Calculated properties

[PBEsol+SOC] La2O3-type uranium sesquinitride (10-11), 8.3 Å film: E_surf = 1.38 J m⁻²
[r2SCAN+rVV10] tetragonal Sc2Ge (001) (P4/nmm), 22.3 Å film: E_surf = 1.15 J m⁻²
[r2SCAN meta-GGA] orthorhombic RhSn4 (110) (Ccce), 5.5 Å film: E_surf = 0.53 J m⁻²
[HSE12s] monoclinic Sr2Ag2Ge (100) (C2/c), 9.8 Å film (remark: doubtful: it includes the strain energy of another functional's geometry): E_surf = 0.65 J m⁻²